Calculated properties

Task: estimate the MACE-MPA-0 (machine-learned potential) result for Zr substituting for Ti (6-fold site) in Ti3Ni4Si4 [C2/m] (1 in 9).
Answer: substitution energy -0.82 eV

Task: estimate the BEEF-vdW result for a manganese dopant on a ruthenium site in intermetallic RuRhPt2Al4 [P4mm] (1/4 substitution).
Answer: substitution energy 1.38 eV

Q: What does r2SCAN+rVV10 give for a sulfur dopant on a fluorine site (4-fold site) in Rb2KMnF6 (rubidium potassium manganese fluoride) [I4/m] (1/18 substitution)?
A: The substitution energy is 4.15 eV.

Task: estimate the PET-MAD-S 1.6 (machine-learned potential) result for a strontium dopant on an yttrium site (next to 12 Ni and 4 Y) in intermetallic Y3Ni8Ag [R3m] (1/9 substitution).
Answer: substitution energy 1.52 eV

Q: What does WC give for a tin dopant on an indium site in intermetallic SrAu2In [R-3m] (1/8 substitution) (remark: doubtful: it includes the strain energy of another functional's geometry)?
A: The substitution energy is 0.04 eV.

Task: estimate the r2SCAN+SOC result for a tungsten dopant on a scandium site (next to 7 Cu, 6 Sc and 1 Zn) in intermetallic Sc6Cu5Zn [Cmmm] (1/18 substitution) (remark: doubtful: it includes the strain energy of another functional's geometry).
Answer: substitution energy 2.43 eV

Q: What does HSE06 hybrid DFT give for Sr substituting for Ba in BaPtGa2 [R-3m] (1 in 8)?
A: The substitution energy is 0.05 eV.

Q: What does r2SCAN meta-GGA give for a cadmium dopant on a tin site (next to 3 Cu and 3 Ni) in intermetallic Ni2AuCuSn4 [P-3m1] (1/16 substitution)?
A: The substitution energy is 0.52 eV.

Task: estimate the MACE-MPA-0 (machine-learned potential) result for a manganese dopant on an iridium site (11-fold site) in Ir3Si2 (iridium silicide) [P-3m1] (1/18 substitution).
Answer: substitution energy 0.95 eV

Q: What does mBEEF give for a palladium dopant on an iridium site in intermetallic MgMoIr2 [P4/mmm] (1/16 substitution) (remark: doubtful: it includes the strain energy of another functional's geometry)?
A: The substitution energy is -0.12 eV.

Task: estimate the mBEEF result for a cadmium dopant on an aluminum site in L21 NbRu2Al (1/8 substitution).
Answer: substitution energy 3.03 eV

Task: estimate the HSE06 hybrid DFT result for a zinc dopant on a thallium site in PdTl2Br2Cl4 [I4/mmm] (1/8 substitution) (remark: doubtful: it includes the strain energy of another functional's geometry).
Answer: substitution energy 1.30 eV

Task: estimate the SevenNet-0 (machine-learned potential) result for a magnesium dopant on a titanium site in TiSi2 (titanium silicide) [P3212] (1/9 substitution).
Answer: substitution energy 2.58 eV

Task: estimate the revTPSS result for a niobium dopant on a tantalum site in HfTaC2 (hafnium tantalum carbide) [R-3m] (1/7 substitution) (remark: doubtful: it includes the strain energy of another functional's geometry).
Answer: substitution energy 0.32 eV

Task: estimate the HSE06 hybrid DFT result for a zirconium dopant on a titanium site in Ti2GaN (titanium gallium nitride) [P63/mmc] (1/16 substitution).
Answer: substitution energy 0.48 eV

Q: What does GGA-PBEsol give for a sulfur dopant on a phosphorus site in Ca2Ni4PAs3 [P-4m2] (1/4 substitution)?
A: The substitution energy is -0.02 eV.

Task: estimate the PET-OMat-S (machine-learned potential) result for a selenium dopant on a tellurium site (site 6 of 7) in CdHg6Te7 (cadmium mercury telluride) [Cm] (1/21 substitution).
Answer: substitution energy -0.02 eV

Task: estimate the GGA-PBEsol result for a chromium dopant on a selenium site in EuSeO3Cl [Pnma] (1/4 substitution).
Answer: substitution energy -2.91 eV

Task: estimate the GGA-PBEsol result for Se substituting for Te in Au3NbTe4 [P-43m] (1 in 16).
Answer: substitution energy -0.21 eV

Task: estimate the OFR2 result for a molybdenum dopant on a silicon site in beta-Y2Si2O7 [C2/m] (1/6 substitution) (remark: doubtful: it includes the strain energy of another functional's geometry).
Answer: substitution energy 4.32 eV

Task: estimate the r2SCAN meta-GGA result for a silver dopant on a palladium site (site 3 of 3) in intermetallic Pd5Zn6 [C2/m] (1/15 substitution).
Answer: substitution energy 1.19 eV

Task: estimate the r2SCAN meta-GGA result for a ruthenium dopant on a niobium site in Nb2O5 (niobium oxide) [P-1] (1/8 substitution).
Answer: substitution energy 7.31 eV

Q: What does optB88-vdW give for a carbon dopant on a sulfur site in NiAs-type TiS (1/18 substitution) (remark: doubtful: it includes the strain energy of another functional's geometry)?
A: The substitution energy is 2.56 eV.

Q: What does DFT-LDA give for a sodium dopant on a calcium site in a sheet of CaS2O6 (1/4 substitution) (remark: doubtful: it includes the strain energy of another functional's geometry)?
A: The substitution energy is 5.61 eV.

Q: What does r2SCAN meta-GGA give for a platinum dopant on an iridium site (site 2 of 2) in intermetallic WFeIr6 [P4/mmm] (1/24 substitution)?
A: The substitution energy is -0.06 eV.

Task: estimate the HSE06 hybrid DFT result for a gallium dopant on a zinc site in intermetallic LaAu4ZnAl2 [R-3m] (1/4 substitution).
Answer: substitution energy 0.35 eV

Q: What does GGA-PBEsol give for an indium dopant on a zinc site (site 3 of 3) in Mg3Cd2Zn3O8 (magnesium cadmium zinc oxide) [Pm] (1/6 substitution)?
A: The substitution energy is 0.15 eV.

Task: estimate the GGA-PBEsol result for P substituting for S in Nb5S4 [I4/m] (1 in 12).
Answer: substitution energy 0.23 eV

Task: estimate the r2SCAN+rVV10 result for Ge substituting for B in LiBC4N4 [P-43m] (1 in 4).
Answer: substitution energy 5.17 eV

Q: What does r2SCAN meta-GGA give for a chromium dopant on an aluminum site in D03 Fe3Al (1/8 substitution) (remark: doubtful)?
A: The substitution energy is 0.95 eV.

Task: estimate the GGA-PBEsol result for magnesium on a lattice site in α-Fe (1/32 substitution).
Answer: substitution energy 1.15 eV

Task: estimate the HSE06 hybrid DFT result for a titanium dopant on a hafnium site in full-Heusler HfNi2Sn (1/8 substitution).
Answer: substitution energy 0.29 eV